Calculated properties

monoclinic Hg2 Sn2 Sr1 (C2/m, #12), electrons / r²SCAN + SOC (remark: The undoped crystal's own electrons and holes change the coefficient by 10 μV/K or more up to 10²¹ per cm³ at 300 K, up to 10²¹ at 600 K and up to 10²¹ at 900 K, and the second set's often at heavier doping and lower temperature too. Those values hang on the overlap, and on giving electrons and holes the same relaxation time. r2SCAN can close a real gap) / Seebeck coefficient (1e+18 cm⁻³ doping, 300 K) -3 μV/K / Seebeck coefficient (1e+19 cm⁻³ doping, 300 K) -3 μV/K / Seebeck coefficient (1e+20 cm⁻³ doping, 300 K) -3 μV/K / Seebeck coefficient (1e+21 cm⁻³ doping, 300 K) -3 μV/K
tetragonal Ca3 N2 O1 Zn1 (P4/mmm, #123), electrons / HSE06 + SOC / Seebeck coefficient (1e+18 cm⁻³ doping, 300 K) -588 μV/K / Seebeck coefficient (1e+19 cm⁻³ doping, 300 K) -391 μV/K / Seebeck coefficient (1e+20 cm⁻³ doping, 300 K) -203 μV/K / Seebeck coefficient (1e+21 cm⁻³ doping, 300 K) -57 μV/K
monoclinic InSe, holes / HSE06 + SOC / Seebeck coefficient (1e+18 cm⁻³ doping, 300 K) 435 μV/K / Seebeck coefficient (1e+19 cm⁻³ doping, 300 K) 243 μV/K / Seebeck coefficient (1e+20 cm⁻³ doping, 300 K) 91 μV/K / Seebeck coefficient (1e+21 cm⁻³ doping, 300 K) 38 μV/K
monoclinic P5 Pr1 (P21/m, #11), electrons / HSE / Seebeck coefficient (1e+18 cm⁻³ doping, 300 K) -410 μV/K / Seebeck coefficient (1e+19 cm⁻³ doping, 300 K) -217 μV/K / Seebeck coefficient (1e+20 cm⁻³ doping, 300 K) -66 μV/K
rhombohedral Cs1 Ho1 S2 (R-3m, #166), holes / r²SCAN + SOC / Seebeck coefficient (1e+18 cm⁻³ doping, 300 K) 524 μV/K / Seebeck coefficient (1e+19 cm⁻³ doping, 300 K) 331 μV/K / Seebeck coefficient (1e+20 cm⁻³ doping, 300 K) 167 μV/K / Seebeck coefficient (1e+21 cm⁻³ doping, 300 K) 65 μV/K
MgGa2SnN4 (I-42m), electrons / HSE06 + SOC / Seebeck coefficient (1e+18 cm⁻³ doping, 300 K) -278 μV/K / Seebeck coefficient (1e+19 cm⁻³ doping, 300 K) -109 μV/K / Seebeck coefficient (1e+20 cm⁻³ doping, 300 K) -29 μV/K
tetragonal Hf1 Ni4 Sb4 Ti2 (I-42m, #121), holes / r²SCAN + SOC (remark: The undoped crystal's own electrons and holes change the coefficient by 10 μV/K or more up to 10¹⁸ per cm³ at 600 K and up to 10¹⁹ at 900 K, and the second set's often at heavier doping and lower temperature too. Those values, of which some even have their sign reversed, hang on the gap, and on giving electrons and holes the same relaxation time. HSE06 gives these bands a gap of 0.88 eV) / Seebeck coefficient (1e+18 cm⁻³ doping, 300 K) 699 μV/K / Seebeck coefficient (1e+19 cm⁻³ doping, 300 K) 501 μV/K / Seebeck coefficient (1e+20 cm⁻³ doping, 300 K) 306 μV/K / Seebeck coefficient (1e+21 cm⁻³ doping, 300 K) 128 μV/K
Cs3CdCl5 (I4/mcm), holes / r²SCAN + SOC (remark: The holes are so heavy that they may hop rather than move in bands, which the calculation assumes) / Seebeck coefficient (1e+18 cm⁻³ doping, 300 K) 762 μV/K / Seebeck coefficient (1e+19 cm⁻³ doping, 300 K) 564 μV/K / Seebeck coefficient (1e+20 cm⁻³ doping, 300 K) 365 μV/K / Seebeck coefficient (1e+21 cm⁻³ doping, 300 K) 159 μV/K
monoclinic Cr1 F1 O4 Y1 (C2/m, #12), electrons / r²SCAN + SOC / Seebeck coefficient (1e+18 cm⁻³ doping, 300 K) -591 μV/K / Seebeck coefficient (1e+19 cm⁻³ doping, 300 K) -394 μV/K / Seebeck coefficient (1e+20 cm⁻³ doping, 300 K) -204 μV/K / Seebeck coefficient (1e+21 cm⁻³ doping, 300 K) -67 μV/K
orthorhombic F1 O2 P1 (P212121, #19), holes / r²SCAN + SOC (remark: The holes are so heavy that they may hop rather than move in bands, which the calculation assumes) / Seebeck coefficient (1e+18 cm⁻³ doping, 300 K) 772 μV/K / Seebeck coefficient (1e+19 cm⁻³ doping, 300 K) 574 μV/K / Seebeck coefficient (1e+20 cm⁻³ doping, 300 K) 376 μV/K / Seebeck coefficient (1e+21 cm⁻³ doping, 300 K) 186 μV/K
orthorhombic Ba1 Cu1 Sc1 Se3 (Cmcm, #63), holes / HSE06 + SOC / Seebeck coefficient (1e+18 cm⁻³ doping, 300 K) 408 μV/K / Seebeck coefficient (1e+19 cm⁻³ doping, 300 K) 220 μV/K / Seebeck coefficient (1e+20 cm⁻³ doping, 300 K) 90 μV/K / Seebeck coefficient (1e+21 cm⁻³ doping, 300 K) 32 μV/K
cubic Ba1 In1 Nb1 O6 Sr1 (F-43m, #216), electrons / r²SCAN + SOC / Seebeck coefficient (1e+18 cm⁻³ doping, 300 K) -759 μV/K / Seebeck coefficient (1e+19 cm⁻³ doping, 300 K) -561 μV/K / Seebeck coefficient (1e+20 cm⁻³ doping, 300 K) -364 μV/K / Seebeck coefficient (1e+21 cm⁻³ doping, 300 K) -175 μV/K
monoclinic Cd2 Cu1 Ga1 S4 (Cm, #8), electrons / r²SCAN + SOC (remark: The undoped crystal's own electrons and holes change the coefficient by 10 μV/K or more up to 10¹⁸ per cm³ at 600 K and up to 10¹⁹ at 900 K, and the second set's often at heavier doping and lower temperature too. Those values hang on the gap, and on giving electrons and holes the same relaxation time. r2SCAN usually makes a gap too narrow. HSE06 gives these bands a gap of 1.13 eV) / Seebeck coefficient (1e+18 cm⁻³ doping, 300 K) -249 μV/K / Seebeck coefficient (1e+19 cm⁻³ doping, 300 K) -97 μV/K / Seebeck coefficient (1e+20 cm⁻³ doping, 300 K) -33 μV/K
monoclinic Se4 Sn3 Sr1 (Pm, #6), holes / HSE06 + SOC / Seebeck coefficient (1e+18 cm⁻³ doping, 300 K) 374 μV/K / Seebeck coefficient (1e+19 cm⁻³ doping, 300 K) 187 μV/K / Seebeck coefficient (1e+20 cm⁻³ doping, 300 K) 49 μV/K
rock-salt CdS (Fm-3m), electrons / HSE06 + SOC / Seebeck coefficient (1e+18 cm⁻³ doping, 300 K) -405 μV/K / Seebeck coefficient (1e+19 cm⁻³ doping, 300 K) -214 μV/K / Seebeck coefficient (1e+20 cm⁻³ doping, 300 K) -68 μV/K
tetragonal Cd2 S1 Te1 (I-42d, #122), holes / HSE06 + SOC / Seebeck coefficient (1e+18 cm⁻³ doping, 300 K) 433 μV/K / Seebeck coefficient (1e+19 cm⁻³ doping, 300 K) 249 μV/K / Seebeck coefficient (1e+20 cm⁻³ doping, 300 K) 123 μV/K / Seebeck coefficient (1e+21 cm⁻³ doping, 300 K) 46 μV/K
BaAu2GeTe4 (I222), holes / r²SCAN + SOC (remark: The undoped crystal's own electrons and holes change the coefficient by 10 μV/K or more up to 10¹⁹ per cm³ at 300 K, up to 10²⁰ at 600 K and up to 10²⁰ at 900 K, and the second set's often at heavier doping and lower temperature too. Those values hang on the overlap, and on giving electrons and holes the same relaxation time. r2SCAN can close a real gap. HSE06 gives these bands a gap of 0.11 eV) / Seebeck coefficient (1e+18 cm⁻³ doping, 300 K) 7 μV/K / Seebeck coefficient (1e+19 cm⁻³ doping, 300 K) 26 μV/K / Seebeck coefficient (1e+20 cm⁻³ doping, 300 K) 72 μV/K / Seebeck coefficient (1e+21 cm⁻³ doping, 300 K) 15 μV/K
BiF3 (Pnma), electrons / HSE06 + SOC / Seebeck coefficient (1e+18 cm⁻³ doping, 300 K) -689 μV/K / Seebeck coefficient (1e+19 cm⁻³ doping, 300 K) -491 μV/K / Seebeck coefficient (1e+20 cm⁻³ doping, 300 K) -295 μV/K / Seebeck coefficient (1e+21 cm⁻³ doping, 300 K) -118 μV/K
cubic BaTiO3 (Pm-3m), holes / r²SCAN + SOC / Seebeck coefficient (1e+18 cm⁻³ doping, 300 K) 746 μV/K / Seebeck coefficient (1e+19 cm⁻³ doping, 300 K) 548 μV/K / Seebeck coefficient (1e+20 cm⁻³ doping, 300 K) 351 μV/K / Seebeck coefficient (1e+21 cm⁻³ doping, 300 K) 167 μV/K
trigonal Ge3 La6 S14 (P3, #143), electrons / HSE06 + SOC / Seebeck coefficient (1e+18 cm⁻³ doping, 300 K) -515 μV/K / Seebeck coefficient (1e+19 cm⁻³ doping, 300 K) -319 μV/K / Seebeck coefficient (1e+20 cm⁻³ doping, 300 K) -140 μV/K / Seebeck coefficient (1e+21 cm⁻³ doping, 300 K) -21 μV/K
orthorhombic Ba1 Cd1 S2 (Pnma, #62), electrons / r²SCAN + SOC / Seebeck coefficient (1e+18 cm⁻³ doping, 300 K) -355 μV/K / Seebeck coefficient (1e+19 cm⁻³ doping, 300 K) -171 μV/K / Seebeck coefficient (1e+20 cm⁻³ doping, 300 K) -53 μV/K
CuZn2AlSe4 (I-42m), electrons / HSE06 + SOC / Seebeck coefficient (1e+18 cm⁻³ doping, 300 K) -252 μV/K / Seebeck coefficient (1e+19 cm⁻³ doping, 300 K) -92 μV/K / Seebeck coefficient (1e+20 cm⁻³ doping, 300 K) -24 μV/K
hexagonal C1 N2 O2 Y2 (P63/mmc, #194), electrons / r²SCAN + SOC / Seebeck coefficient (1e+18 cm⁻³ doping, 300 K) -474 μV/K / Seebeck coefficient (1e+19 cm⁻³ doping, 300 K) -280 μV/K / Seebeck coefficient (1e+20 cm⁻³ doping, 300 K) -113 μV/K / Seebeck coefficient (1e+21 cm⁻³ doping, 300 K) -55 μV/K
MgZnSe2 (Pmc21), electrons / HSE06 + SOC / Seebeck coefficient (1e+18 cm⁻³ doping, 300 K) -272 μV/K / Seebeck coefficient (1e+19 cm⁻³ doping, 300 K) -106 μV/K / Seebeck coefficient (1e+20 cm⁻³ doping, 300 K) -27 μV/K